Formula, Symmetry, Case, Theory, Remark, Total magnetic moment per atom [μB/atom]
Co5CuP, P4/mmm, -, PBEsol+SOC, -, 0.87
RuCo2NiAl4, "P4/mmm, No. 123", -2.4% (100) biaxial strain, r2SCAN, -, 0.10
Sr2LuFeO6, Fm-3m, "+2% biaxial strain in the (001) plane, other dimensions held", TM, not the ground state, 0.30
Cd4MnS4Se, "I-4, No. 82", "AFM, alternating (001) planes", r2SCAN, -, 0.00
VPtAl, P63/mmc, spins alternating (10-10) planes, r2SCAN, doubtful, 0.00
Fe3Co2PtNi2, "Fmmm, No. 69", -, HSE06, doubtful: the cell isn't fully relaxed, 1.94
Fe5CoPd2Ni2, "P4/mmm, No. 123", -, LDA, -, 1.67
CrS, "P63/mmc, No. 194", -1.2% (0001) biaxial strain, WC, -, 0.00
Cs2MnCl5Br, I4mm, spins up-up-down, PBEsol+U, -, 0.11
BaSrMnVO6, "F-43m, No. 216", -, TM, doubtful, 0.20
Sn2MnTe4, C2/m, spins up-up-down, HSE06, -, 0.18
TaFe6Cd, "P4/mmm, No. 123", -, WC, -, 1.53